{"formula": "V2O2(CN2)", "sg": "P-3m1, trigonal", "xc": "DFT (r2SCAN)", "maximum phonon frequency [1/cm]": 2230, "highest longitudinal-optic mode frequency at the Brillouin zone centre [1/cm]": 2227, "DOS-weighted average phonon frequency ωav [1/cm]": 517, "Debye temperature ΘD based on the mean phonon frequency ⟨ω⟩ [K]": 991, "largest frequency gap in the phonon band structure [1/cm]": 691, "zero-point energy correction [meV atom⁻¹]": 96.1}
{"formula": "potassium bismuth oxide KBiO2", "sg": "C2/c, monoclinic", "xc": "DFT (r2SCAN)", "specific heat capacity at constant volume cV (T = 298 K) [J/(g K)]": 0.311}
{"formula": "Rb2S2", "sg": "P-62m", "case": "holes", "xc": "r2SCAN with spin–orbit coupling", "maximum S²σ/τ at 300 K [×10¹⁰ W/(m K² s)]": 16, "maximum S²σ/τ at 600 K [×10¹⁰ W/(m K² s)]": 22, "maximum S²σ/τ at 900 K [×10¹⁰ W/(m K² s)]": 21}
{"formula": "AsP", "sg": "R-3m, rhombohedral", "case": "at a temperature of 600 K", "xc": "r2SCAN+rVV10", "median group velocity of heat-carrying phonons along the direction of highest thermal conductivity [km/s]": 2.2, "median lifetime of heat-carrying phonons along the direction of highest thermal conductivity [ps]": 7.6}
{"formula": "bismuth copper selenide BiCuSe2", "sg": "Pnma, orthorhombic", "xc": "r2SCAN with spin–orbit coupling", "remark": "The undoped crystal's own electrons and holes change the coefficient by 10 μV/K or more up to 10¹⁹ per cm³ at 600 K and up to 10²⁰ at 900 K, and the second set's often at heavier doping and lower temperature too. Those values, of which some even have their sign reversed, hang on the gap, and on giving electrons and holes the same relaxation time. r2SCAN usually makes a gap too narrow. HSE06 gives these bands a gap of 0.75 eV", "Seebeck coefficient along a at zero doping and T = 300 K [μV/K]": -415, "Seebeck coefficient along a at zero doping and T = 600 K [μV/K]": -289, "Seebeck coefficient along a at zero doping and T = 900 K [μV/K]": -224, "Sb (undoped, 300 K) [μV/K]": -267, "Sb (undoped, 600 K) [μV/K]": -74, "Sb (undoped, 900 K) [μV/K]": -9}
{"formula": "L21 MgNi2Sn", "xc": "DFT (r2SCAN)", "phonon frequency ω of the mode with the highest Raman intensity [1/cm]": 129}
{"formula": "ordered ZnTe0.5Se0.5", "sg": "Cm, monoclinic", "case": "n-type carriers", "xc": "HSE06 with spin–orbit coupling", "Seebeck coefficient (1e+18 cm⁻³ doping, 300 K) [μV/K]": -237, "Seebeck coefficient (1e+19 cm⁻³ doping, 300 K) [μV/K]": -83, "Seebeck coefficient (1e+20 cm⁻³ doping, 300 K) [μV/K]": -24}
{"formula": "2H-copper scandium oxide", "sg": "P6_3/mmc, hexagonal", "case": "n-type carriers", "xc": "HSE06 with spin–orbit coupling", "Seebeck coefficient (1e+18 cm⁻³ doping, 900 K) [μV/K]": -752, "Seebeck coefficient (1e+19 cm⁻³ doping, 900 K) [μV/K]": -554, "Seebeck coefficient (1e+20 cm⁻³ doping, 900 K) [μV/K]": -359, "Seebeck coefficient (1e+21 cm⁻³ doping, 900 K) [μV/K]": -181}